First-principles data

Formula; Symmetry; Case; Theory; Result
titanium cobalt germanide TiCoGe; P-62m; (0001) biaxial strain, ε_∥ = +1.6%, ε_⊥ = 0; MACE-MPA-0 (machine-learned potential); "energy relative to the unstrained cell 7.539 meV/atom; mean in-plane stress, positive in tension 5.210 GPa"
In5Ga3N8; P-4; -0.5% biaxial strain in the (001) plane; GFN1-xTB (tight binding); "energy relative to the unstrained cell 0.271 meV/atom; mean in-plane stress, positive in tension -0.576 GPa"
bismuthinite (Bi2S3); Pnma; +2.4% isotropic strain within the (001) plane; PET-OMat-S+D3(BJ) (machine-learned potential); "energy relative to the unstrained cell 6.922 meV/atom; mean in-plane stress, positive in tension 1.723 GPa"
In2AlAsSb2; P3m1; +2% isotropic strain within the (0001) plane; PET-OMat-S (machine-learned potential); "energy relative to the unstrained cell 7.163 meV/atom; mean in-plane stress, positive in tension 1.750 GPa"
Si11GeN16; P1; -1% [001] uniaxial strain; GFN1-xTB (tight binding); "energy relative to the unstrained cell 0.845 meV/atom; uniaxial stress, positive in tension -2.335 GPa"
In2PAs; P-4m2; +3% uniaxial strain along [100], other dimensions held; MACE-MPA-0 (machine-learned potential); "energy relative to the unstrained cell 7.538 meV/atom; uniaxial stress, positive in tension 2.792 GPa"
indium gallium aluminum antimonide InGaAlSb3; Imm2; (100) biaxial strain, ε_∥ = +2%, ε_⊥ = 0; DFT (PBEsol); "energy relative to the unstrained cell 8.408 meV/atom; mean in-plane stress, positive in tension 2.064 GPa"
magnesium zinc oxide MgZnO2; P3m1; (0001) biaxial strain, ε_∥ = +2%, ε_⊥ = 0; WC; "energy relative to the unstrained cell 8.774 meV/atom; mean in-plane stress, positive in tension 5.708 GPa"